According to SCAN, Ag$_2$Au in I4/mmm (+3% biaxial strain in the (001) plane) has a DOS near E$_F$ (about ±0.2 eV) of 0.255 states/eV per atom, a mean Fermi velocity ⟨v$_F$⟩ of 12.39 10⁵ m/s and a direction-averaged in-plane stress σ$_{ip}$ (positive for tension) of 1.574 GPa.
According to DFT (PBEsol), NiAuIn in Imma has a DOS near E$_F$ (about ±0.2 eV) of 0.476 states/eV per atom.
At the vdW-DF-cx level, TiMoS$_3$Se in P3m1 (+0.75% uniaxial strain along [11-20]) shows a volume per atom of 18.8 Å³/atom.
According to hybrid DFT (HSE06), Pb$_3$TeO$_4$I$_2$ in Amm2 has a calculated minimum vertical band gap of 2.964 eV.
At the DFT (PBEsol) level, Ba$_6$HfO$_8$ in Fm-3m shows a volume per atom of 20.2 Å³/atom.
At the LDA (VWN) level, ZnRhCuSi in F-43m shows a DOS near E$_F$ (about ±0.2 eV) of 0.424 states/eV per atom and a mean Fermi velocity ⟨v$_F$⟩ of 7.168 10⁵ m/s.
According to r2SCAN0, MgCd2Se2Te in Cm has a calculated minimum vertical band gap of 2.755 eV.
According to DFT (PBEsol), ordered Ge$_{0.5}$Si$_{0.5}$O$_2$ in Cmmm has an incompressibility of 262 GPa.
According to PBEsol+SOC, TiIrCoAl in F-43m has a DOS near E$_F$ (about ±0.2 eV) of 0.390 states/eV per atom, a largest local magnetic moment (spin contribution) of 0.934 μB and a max. abs. orbital moment on a single atom of 0.013 μB.
At the PBEsol on HSE06 bands + SOC level, MgHfN$_2$ in I4$_1$/amd (+2.4% uniaxial strain along [100]) shows an electron mobility averaged over all directions at 300 K of 361.5 cm² V⁻¹ s⁻¹, a μ$_e$ along the stress axis at 300 K of 429.5 cm² V⁻¹ s⁻¹ and an average electron mobility perpendicular to the stress at 300 K of 327.5 cm² V⁻¹ s⁻¹.
At the GAM level, zincblende beryllium sulphide (+1% biaxial strain in the (111) plane) shows a calculated minimum vertical band gap of 5.870 eV.
According to MACE-MPA-0+D3(BJ) (machine-learned potential), ordered MoS$_{0.5}$SeTe$_{0.5}$ in R3m (remark: without LO-TO splitting) has a highest-frequency Γ mode without LO–TO splitting of 405 cm⁻¹.